Calculated properties

- free-standing (100) slab of monoclinic (P21/c) HfO2 with 6 cation layers, each surface carrying 2 added H2O per 27 Å²: HSE06 on r2SCAN+rVV10 geometries (remark: not checked against measurements; sensitive to the arrangement of H; the k-mesh can miss a band edge) χ (bulk CBM, two-surface average) 2.28 eV
- freestanding (101)-oriented ZrO2 thin film 8 cation layers thick, cut from the ferroelectric orthorhombic Pca2_1 phase, polar axis c, with 1 × (O²⁻ added on the positive face and O²⁻ taken off on the negative face) per 37 Å² cell: one-shot HSE06 on r2SCAN+rVV10 orbitals and geometries (remark: not checked against measurements; the k-mesh can miss a band edge) electron affinity χ of the positively poled surface, referenced to the bulk conduction band minimum 1.89 eV, E_vac − E_CBM(bulk) at the negative polar face 0.68 eV
- free-standing (-101) slab of monoclinic (P21/c) Hf0.5Zr0.5O2 with 8 cation layers, Hf and Zr alternating plane by plane, 1 surface O swapped one-for-one for NH on each side of a cell of area 35 Å²: one-shot HSE06 on r2SCAN+rVV10 orbitals and geometries (remark: not checked against measurements; sensitive to the arrangement of H; the k-mesh can miss a band edge) χ (bulk CBM, two-surface average) 1.63 eV